Simulation summary

## molybdic anhydride (MoO3), isolated sheet, +1.5% in-plane biaxial strain
PBE results
calculated band gap: 2.11 eV

## In3Sn [Cmmm], +0.75% biaxial strain in the (010) plane
LDA results
calculated band gap: 0.00 eV
measured: unstrained In3Sn (I4/mmm): band gap = 0 eV (a metal, no gap)